Compound & Symmetry & Functional & r2SCAN gap with SOC [eV] \\
\hline
Sn$_{2}$RhCoTa$_{2}$ & Pm & r2SCAN + spin-orbit coupling & 0.98 \\
La$_{2}$SrGeN$_{4}$ & Cmcm & r2SCAN + spin-orbit coupling & 0.77 \\